Calculated properties

r2SCAN gives the ordered Mg0.5Cd0.5O (120) surface (Pna2_1) a γ_surf of 1.2 J/m2.

r2SCAN gives the YPd5Al2 (001) surface (I4/mmm) a γ_surf of 1.6 J/m2.

r2SCAN gives the Hf3AlC (150) surface (Cmcm) a γ_surf of 2.2 J/m2.

r2SCAN predicts that the Mn2Ir (311) surface (Cmmm) has a γ_surf of 2.1 J/m2.

r2SCAN predicts that the MgAl2Te4 (102) surface (I-4) has a γ_surf of 0.5 J/m2.

r2SCAN predicts that the CdZn4Se4S (100) surface (Imm2) has a γ_surf of 0.4 J/m2.

r2SCAN predicts that the SiS2 (100) surface (Fd-3m) has a γ_surf of 0.3 J/m2.

r2SCAN+rVV10 predicts that the Mg7Au2In (118) surface (I4/mmm) has a γ_surf of 1.0 J/m2.

r2SCAN predicts that the (201) surface of Cd2Sn2SbP3 (C2) has a γ_surf of 0.6 J/m2.

r2SCAN gives the Bi6O8S (01-12) surface (R-3) a γ_surf of 0.3 J/m2.

r2SCAN gives the (131) surface of Y6As5 (C2/m) a γ_surf of 0.8 J/m2.

r2SCAN predicts that the HfRuGe (11-21) surface (P-62m) has a γ_surf of 1.8 J/m2.

r2SCAN gives the monazite-type SrSeO4 (011) surface a γ_surf of 0.4 J/m2.

r2SCAN gives the MgIn2Te4 (110) surface (I-4) (remark: may be polar) a γ_surf of 0.4 J/m2.

r2SCAN predicts that the Mn2InCr3Se8 (01-15) surface (R-3m) (remark: may be polar) has a γ_surf of 0.6 J/m2.

r2SCAN predicts that the Fe5Co4 (107) surface (I4/mmm) has a γ_surf of 2.8 J/m2.

r2SCAN gives the SrCd (210) surface (Pm-3m) a γ_surf of 0.7 J/m2.

r2SCAN predicts that the (112) surface of Cu2BeSnTe4 (I-42m) has a γ_surf of 0.4 J/m2.

r2SCAN predicts that the Ag2HgGeTeSe3 (11-1) surface (Cm) (remark: perhaps lowered by a distortion) has a γ_surf of 0.2 J/m2.

r2SCAN+rVV10 predicts that the (111) surface of RbReO4 (I41/a) has a γ_surf of 0.3 J/m2.

r2SCAN predicts that the ThNiAl (11-21) surface (P-62m) (spin polarization neglected) has a γ_surf of 1.4 J/m2.

r2SCAN predicts that the Sc6Mg3O (02-21) surface (R-3m) has a γ_surf of 1.0 J/m2.

r2SCAN predicts that the Ba2BiIrO6 (211) surface (R-3) has a γ_surf of 0.7 J/m2.

r2SCAN+rVV10 gives the Sr4TiN4 (101) surface (P-1) a γ_surf of 1.0 J/m2.

r2SCAN gives the SrCa2Lu6O12 (10-10) surface (P-6) a γ_surf of 1.1 J/m2.

r2SCAN gives the (013) surface of TaRh2 (Pnma) a γ_surf of 2.4 J/m2.

r2SCAN gives the LiBaSb (10-11) surface (P6_3/mmc) (remark: perhaps lowered by a distortion) a γ_surf of 0.6 J/m2.

r2SCAN predicts that the La5Hg2 (11-1) surface (C2/c) has a γ_surf of 0.9 J/m2.

r2SCAN predicts that the WSi (211) surface (P2_13) has a γ_surf of 2.6 J/m2.

r2SCAN predicts that the (001) surface of AgCd3InS5 (P1) has a γ_surf of 0.4 J/m2.

r2SCAN gives the Cu2ZnGeTeS3 (010) surface (P1) a γ_surf of 0.4 J/m2.

r2SCAN+U predicts that the (100) surface of Mn2(PO4)F (C2/c) has a γ_surf of 0.8 J/m2.